DFT results

With RPBE on r²SCAN geometries, we obtain for Ni-site vacancy in a-Ni<sub>60</sub>Nb<sub>40</sub> (averaged over sites) (remark: not checked against measurements; a learned potential made the glass; only 2 sites gave a value; sites were chosen for an easy hop of the host's atom) a jump barrier of a neighbouring Ni atom into the vacant site of 0.23 eV.
Calculations on Ni-site vacancy in a-Ni<sub>55</sub>W<sub>45</sub> (averaged over sites) with PBEsol on r²SCAN geometries (remark: not checked against measurements; a learned potential made the glass; sites were chosen for an easy hop of the host's atom) yield a jump barrier of a neighbouring Ni atom into the vacant site of 0.79 eV.